When Th2TaVN6 (P2_1/c, monoclinic) is calculated with DFT-r2SCAN, the bulk elastic modulus is 249 GPa.
We ran DFT-r2SCAN on Ni5AlGe (P4/mmm, tetragonal) and found that its bulk elastic modulus is 184 GPa.
We ran DFT-r2SCAN on K2Sn(AsO4)2 (P-3, trigonal) and found that its bulk elastic modulus is 47 GPa.
We ran DFT-PBEsol on moganite (SiO2) and found that its bulk elastic modulus is 18 GPa. In experiments on SiO2 (amorphous, fused silica), the bulk modulus is 36.9 GPa (Corning 7940).